Simulation summary

- orthorhombic RuIrO4 (Cmmm): r²SCAN DOS within ~0.2 eV of E_F 0.433 states/eV per atom
- tetragonal LiCuPbN2 (P-4m2), at a pressure of 8 GPa: revPBE (remark: doubtful) DOS within ~0.2 eV of E_F 0.120 states/eV per atom